Ga₂CdLi (space group P2/m), Va_Ga (q = 0) (site 2 of 2), 24-atom cell, from the pure elements by DFT-PBEsol → formation enthalpy 0.49 eV
Ni₂SbTe₂ (space group P6₃/mmc), Hᵢ (q = 0), 30-atom cell, from the pure elements by DFT (LDA) (remark: doubtful: it includes the strain energy of another functional's geometry) → formation enthalpy 0.23 eV
NbNiSi (space group F-43m), neutral Ni-on-Nb antisite, 24-atom cell, from the pure elements by DFT-PBEsol → formation enthalpy 0.04 eV
AlV₂C MAX phase, Va_V (q = 0), 32-atom cell, from the pure elements by TPSS (remark: doubtful: it includes the strain energy of another functional's geometry) → formation enthalpy 3.96 eV
CdBiO2Br (space group P21/m), neutral Cd vacancy, 30-atom cell, from the pure elements by DFT-PBE (remark: doubtful: it includes the strain energy of another functional's geometry) → formation enthalpy 4.54 eV
Si5C3 (space group P-43m), neutral Si-on-C antisite, 32-atom cell, Si-rich by DFT-r2SCAN → formation enthalpy 1.27 eV
Si₇C (space group Amm2), Va_Si (q = 0) (site 2 of 5), 32-atom cell, Si-rich by DFT-PBE → formation enthalpy 1.61 eV
CuAg₂Co (space group Cm), Va_Cu (q = 0) (next to 5 Ag, 2 Co and 5 Cu), 24-atom cell, from the pure elements by MACE-MPA-0 (machine-learned potential) → formation enthalpy 0.83 eV
wurtzite CdSe, Va_Se (q = 0), 36-atom cell, Cd-rich by DFT-r2SCAN → formation enthalpy 1.70 eV
ordered Ga₀.₄Al₀.₆As₀.₆Sb₀.₄ (space group P1), Al_Ga (q = 0) (next to 4 As), 30-atom cell, from the pure elements by PBE+D3 (remark: doubtful: it includes the strain energy of another functional's geometry) → formation enthalpy -0.26 eV
PdTiGe (space group P31m), Va_Ge (q = 0) (next to 6 Pd and 3 Ti), 27-atom cell, from the pure elements by DFT-r2SCAN → formation enthalpy 1.41 eV
Pb2ZrTiO6 (space group I4mm), neutral O vacancy (next to 1 Zr), 30-atom cell, from the pure elements by DFT-r2SCAN (remark: doubtful: it includes the strain energy of another functional's geometry) → formation enthalpy 5.57 eV